Q: What does HSE06 give for BeZnTe2 in Cm?
A: The theoretical band gap is 2.5 eV.

Task: estimate the HSE06 result for KAsH4 in No. 5.
Answer: theoretical band gap 2.8 eV

Q: What does TASK give for Cs2CaCd2Te4 in No. 12?
A: The theoretical band gap is 2.6 eV.

Q: What does r2SCAN+rVV10 give for SnPbCd2Br4I4 in P-1?
A: The theoretical band gap is 2.4 eV.

Q: What does r2SCAN-L give for lanthanum copper oxide in No. 64?
A: The theoretical band gap is 0.0 eV.

Q: What does HSE06 give for Ba2SiSe2S2 in P21/m?
A: The theoretical band gap is 3.5 eV.

Task: estimate the mBEEF result for LaY2B6 in No. 166 ((0001) biaxial strain, ε = +3%).
Answer: theoretical band gap 0.0 eV

Q: What does PBE0-1/3 give for SrHOBr in C2/m?
A: The theoretical band gap is 7.1 eV.

Experimentally, CrB (orthorhombic, Bf type, Cmcm) at ambient pressure has a band gap of 0 eV (metallic, no gap).
Q: What does MVS give for tetragonal chromium monoboride (at a pressure of 5 GPa)?
A: The theoretical band gap is 0.0 eV.

Q: What does HSE06 give for AuInGeSe2S2 in No. 5 (+0.8% [100] uniaxial strain)?
A: The theoretical band gap is 1.8 eV.

Q: What does MS2 give for K2RuI6 in No. 225?
A: The theoretical band gap is 0.0 eV.

Task: estimate the LDA (VWN) result for Nb15Sn in Pm-3m.
Answer: theoretical band gap 0.0 eV